According to HSE06, the (001) surface of HfNbSn in I4/mmm (22.7 Å film) (remark: doubtful: it includes the strain energy of another functional's geometry) has a surface formation energy of 1.26 J m⁻².
At the OFR2 level, Hf substituting for Zr in Zr3Ag3S8 in R-3m (1 in 6) (remark: doubtful: it includes the strain energy of another functional's geometry) shows a substitution energy of -0.04 eV.